Compound	Space group	Case	Functional	Remark	Result
pristine rhenium (0001) substrate	-	surface Re atom (bonded to 9 Re, and to Si of the adsorbate; level with the adsorbate-free surface's top heavy atom; one of 2 alike) beside the adsorbed product of the step SiMe3(NMe2) → SiMe3* + NMe2*, surface coverage 0.95 nm⁻²	PBEsol ΔSCF on r2SCAN+rVV10 geometries	its lab check passed, but had no case like this; the product may have lower forms	Re 4f7/2 core-level binding energy relative to E_F (calibrated against one experimental peak) 40.33 eV; ΔE_B(Re 4f7/2) relative to the substrate line -0.11 eV
Aurivillius-phase Bi2O9SrTa2	Cmc2_1, orthorhombic	interstitial F	HSE06	the guest may have taken a host atom's site; this charge state isn't settled	nearest-neighbour F–Ta distance, charge state +5 1.99 Å; nearest-neighbour F–Ta distance, charge state +4 1.98 Å; nearest-neighbour F–Ta distance, charge state +1 2.15 Å
amorphous SiO2 with 4.1 OH per nm²	-	reaction O-H* + O-Y(MeCp)2* → (O)2Y(MeCp)* + MeCpH (later ligand exchange; following O-H* + Y(MeCp)3 → O-Y(MeCp)2* + MeCpH; the grafted Y is bonded to one O and one OH of the surface), 1.45 nm² cell	transition-state theory on rev-vdW-DF2//r2SCAN+rVV10	r2SCAN+rVV10 missed its lab check on barriers; one patch of a glass that a learned potential made; the products lie above the transition state	log10 of the rate constant of crossing the barrier in s⁻¹ from the start of the path at 100 °C 4.7; log10 of the rate constant of crossing the barrier in s⁻¹ from the start of the path at 200 °C 6.3; log10 of the rate constant of crossing the barrier in s⁻¹ from the start of the path at 300 °C 7.3; log10 of the rate constant of crossing the barrier in s⁻¹ from the start of the path at 400 °C 8.1
GaAs	F-43m	P on As's site at the As core of the 30° Shockley partial, Burgers vector 1/6⟨112⟩, line along ⟨110⟩, glide plane (111), core structure: glide set, with its core atoms paired along the line, one defect per 16.0 Å of line	r2SCAN	-	shortest bond length of P at the dislocation core in the 0 charge state 2.34 Å; q_Löwdin(P) at the dislocation core, defect charge q = 0 -0.07 e; distance from the dislocation core center to the most stable site, q = 0 4.4 Å; excess Voronoi volume of its most stable site in the clean dislocation core, for charge state 0 -4.8 %